Computed values

compound & space group & theory & calculated bandgap energy [eV] \\
\hline
As₂Ca₂CsK & P4mm, No. 99 & r2SCAN+rVV10 & 1.69 \\
C₁₃H₁₂BF₂N₃ & P1̄, No. 2 & r2SCAN+rVV10 & 1.92 \\
As₂LaNi₅ & Immm, No. 71 & r²SCAN & 0.00 \\
In2PuO6 & P42/mnm & HSE06 & 2.48 \\